Within r2SCAN, a neutral Ru vacancy defect in Ru2YGeP in I4mm (periodic cell with 25 atoms) is found to have an average nearest-neighbor outward relaxation at the defect site of -0.134 Å and a largest displacement magnitude among host-lattice atoms of 0.208 Å.
A neutral S vacancy (site 2 of 2) in CsAcS2 in R3m (28-atom cell) was studied in r2SCAN, where its average nearest-neighbor outward relaxation at the defect site equals -0.007 Å and its largest displacement magnitude among host-lattice atoms equals 0.048 Å.
A neutral Co vacancy defect in PdCoFeMn in P4mm (periodic cell with 32 atoms) was studied in PBEsol, where its average nearest-neighbor outward relaxation at the defect site equals -0.030 Å and its largest displacement magnitude among host-lattice atoms equals 0.119 Å.
A neutral Nb vacancy defect (9-fold site) in Nb3Te2 in I4/mmm (periodic cell with 25 atoms) was studied in r²SCAN+D3(BJ), where its average nearest-neighbor outward relaxation at the defect site equals -0.033 Å and its largest displacement magnitude among host-lattice atoms equals 0.065 Å.
A neutral In vacancy defect (5-fold site) in In3AuBa in I4mm (periodic cell with 25 atoms) was studied in r2SCAN, where its average nearest-neighbor outward relaxation at the defect site equals -0.063 Å and its largest displacement magnitude among host-lattice atoms equals 0.265 Å.
Within r2SCAN, a neutral Sr vacancy (4-fold site) in Sr5Au2Ga in Fmmm (32-atom cell) is found to have an average nearest-neighbor outward relaxation at the defect site of 0.170 Å and a largest displacement magnitude among host-lattice atoms of 0.241 Å.
Neutral As on the Os site in filled skutterudite Os4LaAs12 (periodic cell with 34 atoms) was studied in r2SCAN, where its average nearest-neighbor outward relaxation at the defect site equals 0.150 Å and its largest displacement magnitude among host-lattice atoms equals 0.156 Å.
A neutral Se vacancy defect in Nb2SSeTe2 in P3m1 (periodic cell with 24 atoms) was studied in r²SCAN+D3(BJ), where its average nearest-neighbor outward relaxation at the defect site equals 0.281 Å and its largest displacement magnitude among host-lattice atoms equals 0.456 Å.
Within r²SCAN+D3(BJ), neutral Pt on the Ti site in PtTiSTe3 in P3m1 (periodic cell with 24 atoms) is found to have an average nearest-neighbor outward relaxation at the defect site of -0.059 Å and a largest displacement magnitude among host-lattice atoms of 0.083 Å.
A neutral Ag-on-Al antisite in Zr2AgAl2 in P4/mbm (40-atom cell) was studied in r2SCAN, where its average nearest-neighbor outward relaxation at the defect site equals 0.037 Å and its largest displacement magnitude among host-lattice atoms equals 0.093 Å.
Within r2SCAN, a neutral Ge-on-Rh antisite in SrRhGe3 in I4mm (25-atom cell) is found to have an average nearest-neighbor outward relaxation at the defect site of 0.152 Å and a largest displacement magnitude among host-lattice atoms of 0.159 Å.
A neutral Zn vacancy defect in ZnCdSeTe in I212121 (periodic cell with 32 atoms) was studied in r2SCAN, where its average nearest-neighbor outward relaxation at the defect site equals -0.119 Å and its largest displacement magnitude among host-lattice atoms equals 0.199 Å.
A neutral Sc-on-Hf antisite in Sc3HfZn4 in P4/mmm (32-atom cell) was studied in r2SCAN, where its average nearest-neighbor outward relaxation at the defect site equals 0.009 Å and its largest displacement magnitude among host-lattice atoms equals 0.021 Å.
Within r2SCAN, a neutral Hf vacancy defect (next to 4 C and 2 N) in Hf5CN4 in I4/mmm (periodic cell with 50 atoms) is found to have an average nearest-neighbor outward relaxation at the defect site of 0.077 Å and a largest displacement magnitude among host-lattice atoms of 0.121 Å.
Within PBEsol, a neutral Rb vacancy defect in Zn2SnRb2Te4 in P-1 (periodic cell with 27 atoms) is found to have an average nearest-neighbor outward relaxation at the defect site of -0.019 Å and a largest displacement magnitude among host-lattice atoms of 0.144 Å.
Within r2SCAN, neutral Fe on the Co site in PtCo4Fe3 in I4/mmm (periodic cell with 32 atoms) is found to have an average nearest-neighbor outward relaxation at the defect site of 0.008 Å and a largest displacement magnitude among host-lattice atoms of 0.042 Å.
Neutral Se on the Br site in AuSe6Br2 in P-1 (periodic cell with 27 atoms) was studied in r²SCAN+D3(BJ), where its average nearest-neighbor outward relaxation at the defect site equals -0.111 Å and its largest displacement magnitude among host-lattice atoms equals 0.836 Å.
Within r2SCAN, a neutral Ti vacancy defect (site 2 of 4) in V2Ti4C3N3 in P4mm (periodic cell with 48 atoms) is found to have an average nearest-neighbor outward relaxation at the defect site of 0.021 Å and a largest displacement magnitude among host-lattice atoms of 0.105 Å.
Neutral In on the Mg site in AlInMg in I4mm (periodic cell with 27 atoms) was studied in r2SCAN, where its average nearest-neighbor outward relaxation at the defect site equals 0.048 Å and its largest displacement magnitude among host-lattice atoms equals 0.337 Å.
A neutral Te vacancy defect in GaSc5Te4 in I4/m (periodic cell with 30 atoms) was studied in r2SCAN, where its average nearest-neighbor outward relaxation at the defect site equals -0.055 Å and its largest displacement magnitude among host-lattice atoms equals 0.099 Å.
A neutral O vacancy (site 2 of 3) in NiSe2O5 in C2/c (32-atom cell) was studied in HSE06, where its average nearest-neighbor outward relaxation at the defect site equals -0.633 Å and its largest displacement magnitude among host-lattice atoms equals 0.748 Å.
Within r2SCAN, a neutral Ta vacancy defect in Ru3Ta in C2/m (periodic cell with 32 atoms) is found to have an average nearest-neighbor outward relaxation at the defect site of -0.085 Å and a largest displacement magnitude among host-lattice atoms of 0.101 Å.
A neutral Sc vacancy defect (site 1 of 2) in Al2Sc3YN6 in C2/m (periodic cell with 36 atoms) was studied in r2SCAN, where its average nearest-neighbor outward relaxation at the defect site equals 0.106 Å and its largest displacement magnitude among host-lattice atoms equals 0.160 Å.
Within r2SCAN, a neutral W vacancy (site 2 of 3) in Ta2NbW3C6 in Cm (24-atom cell) is found to have an average nearest-neighbor outward relaxation at the defect site of 0.157 Å and a largest displacement magnitude among host-lattice atoms of 0.190 Å.